DFT results

diamond cubic Si [Fd-3m], Au on Si's site next to interstitial F, charge -1, spin 1/2, about Cs symmetry, nucleus: Au with 3 Si at 2.34 to 2.43 Å and 1 F at 2.47 Å, part of the defect, 2.43 Å from the atom with the most spin | DFT-HSE06 (remark: transition-metal guests' couplings missed their lab check; sensitive to the k-mesh; the orbital term is left out, and may be large) | ¹⁹⁷Au Fermi contact term a$_{iso}$ -46.4 MHz | dipolar part T of the ¹⁹⁷Au hyperfine coupling (A∥ = a$_{iso}$ + 2T) 18.4 MHz
alpha-quartz O$_2$Si, Au incorporated on the Si sublattice (AuSi), charge 0, spin 1/2, about C1 symmetry, nucleus: Au with 4 O at 1.88 to 1.92 Å, part of the defect, 1.88 Å from the atom with the most spin | r2SCAN on HSE06 geometries (remark: transition-metal guests' couplings missed their lab check; the orbital term is left out, and may be large) | ¹⁹⁷Au Fermi contact term a$_{iso}$ -58.5 MHz | dipolar part T of the ¹⁹⁷Au hyperfine coupling (A∥ = a$_{iso}$ + 2T) -13.6 MHz
β-N$_4$Si$_3$, Au at an interstitial site (Au$_{\mathrm{i}}$), charge 0, spin 1/2, about C3h symmetry, nucleus: Au with 9 N at 2.54 to 2.88 Å and 3 Si at 2.70 Å, part of the defect and with the most spin | DD-PBE0 on HSE06 geometries (remark: transition-metal guests' couplings missed their lab check) | ¹⁹⁷Au Fermi contact term a$_{iso}$ 2555 MHz | dipolar part T of the ¹⁹⁷Au hyperfine coupling (A∥ = a$_{iso}$ + 2T) 1.01 MHz
InGaZnO4 [P2/m], Au on Ga's site, Ga and Zn ordered in rows, charge +1, spin 1/2, about Cs symmetry, nucleus: Au with 5 O at 1.98 to 2.24 Å, part of the defect, 2.24 Å from the atom with the most spin | DFT-HSE06 (remark: transition-metal guests' couplings missed their lab check; the orbital term is left out, and may be large) | ¹⁹⁷Au Fermi contact term a$_{iso}$ -24.9 MHz | dipolar part T of the ¹⁹⁷Au hyperfine coupling (A∥ = a$_{iso}$ + 2T) 13.0 MHz